{"compound": "gas-phase reaction Si(CH3)3(N(CH3)2) + Si(NH2)(OSiH3)3 → Si(CH3)3(NHSi(OSiH3)3) + HN(CH3)2", "system": "second reactant: a molecular model of an amino group on oxide; surface modeled: silicon oxynitride", "method": "ωB97M-V//ωB97X-D3(BJ)", "remark": "not checked against measurements", "singlet TS enthalpy relative to isolated reactants (T = 298 K) [kJ mol⁻¹]": 97.1}
{"compound": "corundum-type gallium oxide", "system": "Sn dopant on a Ga site, defects of charge +1 at 1×10²⁰ cm⁻³, no scattering by free electrons or holes, mean over crystal directions", "method": "r2SCAN + T-matrix and Boltzmann transport", "remark": "this method missed its lab check on dopants that give free carriers", "κ_lat at 300 K with the defects modeled as pure mass disorder [W/m-K]": 15.7}
{"compound": "pristine NiAl(110)", "system": "Cl atom (bonded to Al and 2 Ni of the surface) of reacted SiHCl3 (split into Cl2HSi (on Ni) and Cl (on Al and Ni)), surface coverage 1.08 nm⁻²", "method": "r2SCAN ΔSCF on r2SCAN+rVV10 geometries", "remark": "its lab check passed, but had no case like this; other products may be lower", "binding energy of the Cl 2p3/2 photoemission line (zero at the Fermi level, calibrated using one measured line) [eV]": 198.89}
{"compound": "InCp adsorbed on hydroxylated α-Al2O3(0001), with 15.3 bridging OH per nm²", "system": "adsorbed as the whole molecule, 0.73 per square nanometre", "method": "rev-vdW-DF2//r2SCAN+rVV10", "remark": "not checked against measurements", "adsorbate binding energy Eb (more negative = stronger binding) [eV]": -0.49}
{"compound": "Cu3Sn", "space_group": "P63/mmc", "system": "r2SCAN structure", "method": "PBEsol", "product of bulk resistivity and electron mean free path for current along a, with constant mean free path [×10⁻¹⁶ Ω m²]": 9.94, "(ρ₀λ)_c, constant mean free path [×10⁻¹⁶ Ω m²]": 9.80, "resistivity-mean free path product ρλ in the constant-λ approximation (from the orientationally averaged conductivity) [×10⁻¹⁶ Ω m²]": 9.89}
{"compound": "amorphous HfO2 surface bearing 6.7 OH groups per nm²", "system": "(cyclopentadienyl)tris(dimethylamido)hafnium adsorbed on a full inhibitor layer of butanethiol (bound by BuSH + OH* → C4H9S* + H2O; 3.3 per nm²), less one molecule per cell,, simulation cell cross-section 1.19 nm²", "method": "optB88-vdW//r2SCAN+rVV10", "remark": "not checked against measurements; one patch of a glass that a learned potential made", "adsorption energy of the intact molecule, negative when bound [eV]": -1.08}
{"compound": "SiO2 (amorphous)", "system": "reaction Si-O + HF → Si-F + H-O of one molecule with one Si-O bond, attack at the Si of one SiO4 unit, 1.63 Å bond taken as typical, leaving O shared by 2 Si with a bridging angle of 126°", "method": "PBE0-D3(BJ) on r2SCAN+rVV10 geometries", "remark": "a learned potential made the glass", "calculated supercell bandgap at the Γ point prior to insertion of the molecule [eV]": 8.25, "calculated band gap Eg of the simulation cell (Γ point, pre-reactive complex) [eV]": 8.22, "calculated product-state energy gap of the cell at the Gamma point [eV]": 8.14}
{"compound": "solid Zn(tmeda)(C4H7)2 (C4H7 has SMILES [CH-]=C(C)C)", "system": "molecular crystal, space group P21/c, 4 formula units per primitive cell", "method": "rev-vdW-DF2", "crystal density [g/cm^3]": 1.217, "lattice parameter along the unique axis [angstrom]": 11.350}